Crystal; Case; Theory; Remark; Result
amorphous oxide with a metal composition of In:Ga:Zn = 2:3:1; 102 O atoms, pristine, quenched model 1; r2SCAN with semicore states; "such values missed their lab check; a learned potential made the glass"; "¹⁷O C_Q magnitude averaged over all sites 4.25 MHz; magnitude of the ¹⁷O quadrupole coupling constant C_Q averaged over the 66 atoms with 3 metal nearest neighbors 4.95 MHz; magnitude of the ¹⁷O quadrupole coupling constant C_Q averaged over the 35 atoms with 4 metal nearest neighbors 2.88 MHz"
amorphous ternary oxide containing indium and gallium in a mole ratio of 1 to 1; 108 O atoms, pristine, quenched model 1; r2SCAN with semicore states; "such values missed their lab check; a learned potential made the glass"; "¹⁷O C_Q magnitude averaged over all sites 4.12 MHz; magnitude of the ¹⁷O quadrupole coupling constant C_Q averaged over the 68 atoms with 3 metal nearest neighbors 4.99 MHz; magnitude of the ¹⁷O quadrupole coupling constant C_Q averaged over the 40 atoms with 4 metal nearest neighbors 2.63 MHz"
InGaZnO4 in a low-density amorphous state at 5.53 g/cm³; 96 O atoms, pristine, quenched model 7; r2SCAN with semicore states; "such values missed their lab check; a learned potential made the glass"; "¹⁷O C_Q magnitude averaged over all sites 3.81 MHz; magnitude of the ¹⁷O quadrupole coupling constant C_Q averaged over the 53 atoms with 3 metal nearest neighbors 4.81 MHz; magnitude of the ¹⁷O quadrupole coupling constant C_Q averaged over the 42 atoms with 4 metal nearest neighbors 2.53 MHz"
amorphous oxide with a metal composition of In:Ga:Zn = 3:1:1; 98 O atoms, pristine, quenched model 2; LAK on r2SCAN geometries; "such values missed their lab check; a learned potential made the glass"; "¹⁷O C_Q magnitude averaged over all sites 2.87 MHz; magnitude of the ¹⁷O quadrupole coupling constant C_Q averaged over the 32 atoms with 3 metal nearest neighbors 4.09 MHz; magnitude of the ¹⁷O quadrupole coupling constant C_Q averaged over the 66 atoms with 4 metal nearest neighbors 2.28 MHz"
amorphous ternary oxide containing indium and zinc in a mole ratio of 1 to 2; 84 O atoms, pristine, quenched model 2; r2SCAN with semicore states; "such values missed their lab check; a learned potential made the glass"; "¹⁷O C_Q magnitude averaged over all sites 2.72 MHz; magnitude of the ¹⁷O quadrupole coupling constant C_Q averaged over the 12 atoms with 3 metal nearest neighbors 4.03 MHz; magnitude of the ¹⁷O quadrupole coupling constant C_Q averaged over the 69 atoms with 4 metal nearest neighbors 2.53 MHz; magnitude of the ¹⁷O quadrupole coupling constant C_Q averaged over the 3 atoms with 5 metal nearest neighbors 1.76 MHz"
amorphous oxide with a metal composition of In:Ga:Zn = 2:2:1; 98 O atoms, pristine, quenched model 5; DFT (r2SCAN); "such values missed their lab check; a learned potential made the glass"; "¹⁷O C_Q magnitude averaged over all sites 3.70 MHz; magnitude of the ¹⁷O quadrupole coupling constant C_Q averaged over the 54 atoms with 3 metal nearest neighbors 4.65 MHz; magnitude of the ¹⁷O quadrupole coupling constant C_Q averaged over the 44 atoms with 4 metal nearest neighbors 2.53 MHz"
amorphous In-Ga-Zn oxide (In:Ga:Zn = 3:1:2); 96 O atoms, defect-free, quenched sample 2; LAK on r2SCAN geometries; "such values missed their lab check; a learned potential made the glass"; "¹⁷O C_Q magnitude averaged over all sites 3.02 MHz; magnitude of the ¹⁷O quadrupole coupling constant C_Q averaged over the 32 atoms with 3 metal nearest neighbors 4.20 MHz; magnitude of the ¹⁷O quadrupole coupling constant C_Q averaged over the 64 atoms with 4 metal nearest neighbors 2.43 MHz"
amorphous In2O3; defect-free; HSE06 on r2SCAN geometries; "such values missed their lab check; a learned potential made the glass"; "average absolute oxygen-17 quadrupole coupling constant C_Q (mean of 4 quenched samples) 3.28 MHz; ¹⁷O ⟨abs(C_Q)⟩ (min over 4 quenched cells) 3.10 MHz; mean ¹⁷O QCC magnitude (C_Q, highest of 4 quenched configurations) 3.51 MHz; scatter (1σ) of the mean size of the quadrupole coupling C_Q of ¹⁷O (over 4 quenched samples) 0.17 MHz"
amorphous ternary oxide containing gallium and zinc in a mole ratio of 1 to 2; 84 O atoms, pristine, quenched model 1; r2SCAN with semicore states; "such values missed their lab check; a learned potential made the glass"; "¹⁷O C_Q magnitude averaged over all sites 3.60 MHz; magnitude of the ¹⁷O quadrupole coupling constant C_Q averaged over the 40 atoms with 3 metal nearest neighbors 4.60 MHz; magnitude of the ¹⁷O quadrupole coupling constant C_Q averaged over the 44 atoms with 4 metal nearest neighbors 2.69 MHz"
amorphous In-Ga-Zn oxide (In:Ga:Zn = 1:3:2); 96 O atoms, defect-free, quenched sample 5; HSE06 on r2SCAN geometries; "such values missed their lab check; a learned potential made the glass"; "¹⁷O C_Q magnitude averaged over all sites 4.32 MHz; magnitude of the ¹⁷O quadrupole coupling constant C_Q averaged over the 65 atoms with 3 metal nearest neighbors 5.11 MHz; magnitude of the ¹⁷O quadrupole coupling constant C_Q averaged over the 30 atoms with 4 metal nearest neighbors 2.56 MHz"
amorphous oxide with a metal composition of In:Ga:Zn = 10:1:1; 105 O atoms, pristine, quenched model 3; DFT (r2SCAN); "such values missed their lab check; a learned potential made the glass"; "¹⁷O C_Q magnitude averaged over all sites 2.95 MHz; magnitude of the ¹⁷O quadrupole coupling constant C_Q averaged over the 29 atoms with 3 metal nearest neighbors 4.42 MHz; magnitude of the ¹⁷O quadrupole coupling constant C_Q averaged over the 76 atoms with 4 metal nearest neighbors 2.38 MHz"
amorphous oxide with a metal composition of In:Ga:Zn = 2:1:1; 99 O atoms, pristine, quenched model 3; LAK on r2SCAN geometries; "such values missed their lab check; a learned potential made the glass"; "¹⁷O C_Q magnitude averaged over all sites 3.34 MHz; magnitude of the ¹⁷O quadrupole coupling constant C_Q averaged over the 45 atoms with 3 metal nearest neighbors 4.29 MHz; magnitude of the ¹⁷O quadrupole coupling constant C_Q averaged over the 54 atoms with 4 metal nearest neighbors 2.55 MHz"
amorphous oxide with a metal composition of In:Ga:Zn = 1:3:6; defects: none; LAK on r2SCAN geometries; "such values missed their lab check; a learned potential made the glass"; "average absolute oxygen-17 quadrupole coupling constant C_Q (mean of 4 quenched samples) 3.32 MHz; ¹⁷O ⟨abs(C_Q)⟩ (min over 4 quenched cells) 3.07 MHz; mean ¹⁷O QCC magnitude (C_Q, highest of 4 quenched configurations) 3.54 MHz; scatter (1σ) of the mean size of the quadrupole coupling C_Q of ¹⁷O (over 4 quenched samples) 0.20 MHz; mean size of the quadrupole coupling C_Q of ⁶⁷Zn (mean over 4 quenched samples) 23.3 MHz; mean size of the quadrupole coupling C_Q of ⁶⁷Zn (lowest of 4 quenched samples) 22.1 MHz"
amorphous In-Ga-Zn oxide (In:Ga:Zn = 4:2:3); 96 O atoms, defect-free, quenched sample 3; HSE06 on r2SCAN geometries; "such values missed their lab check; a learned potential made the glass"; "¹⁷O C_Q magnitude averaged over all sites 3.66 MHz; magnitude of the ¹⁷O quadrupole coupling constant C_Q averaged over the 46 atoms with 3 metal nearest neighbors 4.94 MHz; magnitude of the ¹⁷O quadrupole coupling constant C_Q averaged over the 50 atoms with 4 metal nearest neighbors 2.48 MHz"
amorphous oxide with a metal composition of In:Ga:Zn = 1:1:4; 84 O atoms, pristine, quenched model 2; r2SCAN with semicore states; "such values missed their lab check; a learned potential made the glass"; "¹⁷O C_Q magnitude averaged over all sites 2.96 MHz; magnitude of the ¹⁷O quadrupole coupling constant C_Q averaged over the 22 atoms with 3 metal nearest neighbors 4.37 MHz; magnitude of the ¹⁷O quadrupole coupling constant C_Q averaged over the 62 atoms with 4 metal nearest neighbors 2.46 MHz"
amorphous ternary oxide containing indium and zinc in a mole ratio of 1 to 1; defects: none; DFT (r2SCAN); "such values missed their lab check; a learned potential made the glass"; "average absolute oxygen-17 quadrupole coupling constant C_Q (mean of 4 quenched samples) 2.58 MHz; ¹⁷O ⟨abs(C_Q)⟩ (min over 4 quenched cells) 2.51 MHz; mean ¹⁷O QCC magnitude (C_Q, highest of 4 quenched configurations) 2.67 MHz; scatter (1σ) of the mean size of the quadrupole coupling C_Q of ¹⁷O (over 4 quenched samples) 0.07 MHz; mean size of the quadrupole coupling C_Q of ⁶⁷Zn (mean over 4 quenched samples) 20.8 MHz; mean size of the quadrupole coupling C_Q of ⁶⁷Zn (lowest of 4 quenched samples) 18.9 MHz"
amorphous Ga2O3; 108 O atoms, pristine, quenched model 3; DFT (r2SCAN); "such values missed their lab check; a learned potential made the glass"; "¹⁷O C_Q magnitude averaged over all sites 5.03 MHz; magnitude of the ¹⁷O quadrupole coupling constant C_Q averaged over the 96 atoms with 3 metal nearest neighbors 5.23 MHz; magnitude of the ¹⁷O quadrupole coupling constant C_Q averaged over the 11 atoms with 4 metal nearest neighbors 3.25 MHz"
amorphous oxide with a metal composition of In:Ga:Zn = 1:1:2; 90 O atoms, pristine, quenched model 2; DFT (r2SCAN); "such values missed their lab check; a learned potential made the glass"; "¹⁷O C_Q magnitude averaged over all sites 3.50 MHz; magnitude of the ¹⁷O quadrupole coupling constant C_Q averaged over the 41 atoms with 3 metal nearest neighbors 4.67 MHz; magnitude of the ¹⁷O quadrupole coupling constant C_Q averaged over the 49 atoms with 4 metal nearest neighbors 2.52 MHz"
amorphous ternary oxide containing indium and gallium in a mole ratio of 3 to 1; 108 O atoms, pristine, quenched model 3; DFT (r2SCAN); "such values missed their lab check; a learned potential made the glass"; "¹⁷O C_Q magnitude averaged over all sites 3.51 MHz; magnitude of the ¹⁷O quadrupole coupling constant C_Q averaged over the 52 atoms with 3 metal nearest neighbors 4.62 MHz; magnitude of the ¹⁷O quadrupole coupling constant C_Q averaged over the 56 atoms with 4 metal nearest neighbors 2.48 MHz"
amorphous oxide with a metal composition of In:Ga:Zn = 5:1:3; 96 O atoms, pristine, quenched model 4; r2SCAN with semicore states; "such values missed their lab check; a learned potential made the glass"; "¹⁷O C_Q magnitude averaged over all sites 3.08 MHz; magnitude of the ¹⁷O quadrupole coupling constant C_Q averaged over the 28 atoms with 3 metal nearest neighbors 4.85 MHz; magnitude of the ¹⁷O quadrupole coupling constant C_Q averaged over the 68 atoms with 4 metal nearest neighbors 2.36 MHz"